compound; space group; case; theory; remark; result
wurtzite AlN; P63mc; substitutional As on the N site, charge +3, spin 1/2, about C1 symmetry, nucleus: As with 1 N at 1.97 Å and 4 Al at 2.28 to 2.53 Å, part of the defect and with the most spin; r²SCAN on HSE06 geometries; "the isotropic part lacks core polarization; in a test radical the isotropic part was over 25% off the all-electron value"; "⁷⁵As isotropic hfcc -20.9 MHz; ⁷⁵As anisotropic hyperfine constant b (A∥ = a + 2b) 204 MHz"
a free-standing (100) film of 6 cation layers cut from polar orthorhombic (Pca21) HfO2; -; polar axis c, 1×2 cell, bare, doped with 2 N for O and 1 O vacancy per 51 Å² cell, dopants in the second cation layer; r²SCAN+rVV10; not checked against measurements; "mean number of cations bound to N 4; average N bond length 2.115 Å; average Bader charge of N -1.69 e; nearest-neighbor N–N distance 3.94 Å; distance from the O vacancy to the nearest N atom 2.50 Å; bond-vector change averaged over bonds far from the dopants 0.05 Å"
SiH3SiH2 adspecies on the Si termination of CoSi2(111); -; -; RPBE//rev-vdW-DF2; "the same calculation in rev-vdW-DF2 missed its lab check; a bond is so stretched that an adsorbate may be little more than its pieces"; formation energy w.r.t. SiH4(g) + H2(g) -0.53 eV
fully strained (unrelaxed in-plane) epitaxial Ta layer on Au(100); -; 3 monolayers; r²SCAN+rVV10; -; "work function 4.87 eV; shortest distance between the first layer and substrate Au atoms 2.87 Å; Bader partial charge per atom in the first layer 0.50 e; magnitude of the Hirshfeld spin moment per top-layer atom 0.00 μB; d-band center of the top layer relative to the Fermi level 0.97 eV"
3C-SiC; -; substitutional Hf on the C site; r²SCAN with HSE06 band edges; "a charge may not be stable; such peaks were too low in GaN"; peak emission energy E_em for hole capture at charge +1 (if radiative) 1.21 eV
gaseous Sr(O2CH)2; -; name: bis(formato)strontium; binary-encounter-Bethe (BEB) theory on Hartree-Fock orbitals with an ωB97M-V threshold; not checked against measurements; "electron-impact ionisation rate coefficient for Maxwellian electrons at kT = 2 eV 1.7e-16 m³/s; electron-impact ionisation rate coefficient for Maxwellian electrons at kT = 3 eV 1.6e-15 m³/s; electron-impact ionisation rate coefficient for Maxwellian electrons at kT = 5 eV 1.2e-14 m³/s; electron-impact ionisation rate coefficient for Maxwellian electrons at kT = 10 eV 6.7e-14 m³/s"
gas-phase dissociative ionization e⁻ + RuEt(CO) → Ru(CO) + C2H5⁺ + 2 e⁻; -; -; CCSD(T)//ωB97X-D3(BJ); not checked against measurements; thermodynamic threshold energy at 0 K 10.66 eV
the aqueous cleavage of the Si-O bond of Si(OH)2F-OSi(OH)3 (a cluster model of SiO2) by HF with acetic acid; -; 3 further explicit waters, etchant at 1 mol/L, its parts already together, associative path; ωB97M-V/C-PCM//B3LYP-D4; this method missed its lab check; "ΔG of the reactant complex vs. separated reactants (25 °C) 19.3 kJ mol⁻¹; activation free energy from the separated reactants to the first transition state (Si–F bond formation) at 25 °C 36.7 kJ mol⁻¹; relative Gibbs energy of intermediate 1 (adduct, 25 °C, separated reactants = 0) 24.2 kJ mol⁻¹; TS2 free energy vs. free reactants (2 H transfers, 25 °C) 38.6 kJ mol⁻¹; relative Gibbs energy of the adduct INT2 (25 °C, separated reactants as zero) 29.6 kJ mol⁻¹; relative Gibbs energy of TS3 (Si-O scission, 25 °C, separated reactants = 0) 36.9 kJ mol⁻¹"
amorphous In-Ga-Zn oxide (In:Ga:Zn = 1:3:6); -; "O atom (bonded to 2 In and 1 Zn; 2.99 Å from the defect) at an O vacancy holding two H (charge 0; as two H on metals; the missing O was bonded to 1 Ga and 3 Zn; nearest metals Zn at 2.0 Å, Zn at 2.1 Å, Ga at 2.6 Å, Zn at 2.8 Å and Zn at 3.3 Å)"; r2SCAN; "such values missed their lab check; a learned potential made the glass"; "nuclear quadrupole coupling constant C_Q of ¹⁷O 5.20 MHz; η_Q 0.34"
cubic Y2O3; Ia-3; substitutional Ge on the Y site, 8a site, 6-fold coordinated by O, average neighbour distance 2.28 Å, with elemental reservoirs; rev-vdW-DF2 with HSE06 band edges; not checked against measurements; "formation energy with the Fermi level at midgap 6.24 eV; ground-state defect charge for E_F − E_V = E_g/2 1 e"
a-InGaZnO4 model prepared by cooling at 270 K/ps; -; "In atom (bonded to 5 O and 1 H; to 5 O without the defect; 1.84 Å from the defect) at interstitial H (charge -1; as H on metal; nearest metals Zn at 1.7 Å, In at 1.8 Å, Ga at 3.0 Å, Zn at 3.0 Å and Ga at 3.5 Å)"; LAK on r²SCAN geometries; "such values missed their lab check, which had only other elements; a learned potential made the glass; usually not the lowest form at this charge"; ¹¹⁵In C_Q -316 MHz
amorphous In-Ga-Zn oxide (In:Ga:Zn = 1:3:2); -; "O atom (bonded to 2 Ga and 1 Zn; 3.71 Å from the defect) at interstitial H (charge -1; as a hydroxyl; nearest metals Ga at 2.4 Å, Zn at 2.6 Å, In at 3.0 Å, Ga at 3.1 Å and Zn at 3.3 Å)"; LAK on r²SCAN geometries; "such values missed their lab check; a learned potential made the glass; metals trap two of the electrons, and in HSE06 such forms are almost never as stable as charge +1; includes a lasting rearrangement of the glass"; nuclear quadrupole coupling constant C_Q of ¹⁷O 4.15 MHz